At the DFT (LDA) level, Ga3Al3As3Sb2P [P31m] shows an energy of formation of -0.33 eV per atom.
According to DFT-PBE, HfPtBi(110) surface [No. 107] (7.2 Å thin film) has a mean distance to the nearest neighbour of 2.816 Å, a distance between the film's outermost nuclei of 4.940 Å and a shortest distance between two atoms of 2.623 Å.